Sc2ZrN3 [I4/mmm], (110) surface, slab: large / r2SCAN / r²SCAN adsorption energy of H -0.07 eV
Zn3K2Te4 [Ibam, orthorhombic] / r2SCAN+rVV10 / formation energy -0.79 eV per atom
LaMnTi2O6 [Pmn21] / r2SCAN / density ρ 5.61 g/cm3 / decomposition energy (negative if stable) 77 meV per atom / cohesive energy per atom 6.49 eV per atom / total density of states (TDOS) at E_F 0.27 per eV per atom
CaRb2SiO4(001) slab [Pca2_1, orthorhombic] / r2SCAN (remark: perhaps lowered by a distortion) / surface formation energy 0.89 J/m^2
Sn12Au11ReMg6Sc6 [Pm, monoclinic] / PBEsol / formation energy -0.54 eV per atom
HfMgSi2Te6 [R3, rhombohedral] / HSE06 / calculated smallest direct band-gap energy E_g,dir 1.99 eV
In5CrTi [Cmmm, orthorhombic] / r2SCAN / B_0 68 GPa
KSbTe2 [Fd-3m, cubic] / r2SCAN+rVV10 / B_0 33 GPa
KYPt4 [F-43m] / r2SCAN / net magnetic moment μ 0.00 μB per atom
MgLiNaGeSe4 [I-4, tetragonal] / r2SCAN+rVV10 / formation energy -1.04 eV per atom
Ti2CuZnGe2 [Pmn21], (103) surface / r2SCAN / surface formation energy 1.49 J/m^2
Fe5Co6Si [Immm], dilute Cu solute / r2SCAN / E_sol(Cu) 0.19 eV / Cu dissolution enthalpy under solute-saturated conditions 0.19 eV / ΔV per Cu atom -0.2 Å³ / heat of solution at saturation minus that from the element 0.00 eV
Mg11As4Se5 [C2/m, monoclinic] / r2SCAN / B_0 50 GPa
CsVO3 [Pbcm] / r2SCAN+rVV10 / density ρ 4.13 g/cm3 / decomposition energy (negative if stable) -22 meV per atom / cohesive energy per atom 5.44 eV per atom
VTiO3(01-15) slab [R-3, rhombohedral] / r2SCAN / surface formation energy 1.53 J/m^2
tungsten(VI) oxide (WO3) [I-42d, tetragonal] / HSEsol / formation energy -2.15 eV per atom [experiment: WO3 (monoclinic, P21/c): formation enthalpy = -842.7 kJ/mol (298 K)]